- orthorhombic HfZr2RhAu2Al3 [Amm2]: DFT-r2SCAN average interband ε₂ between 800 and 2500 nm 32
- tetragonal LaMgMnSi2 [I-4m2]: DFT-r2SCAN average interband ε₂ between 800 and 2500 nm 25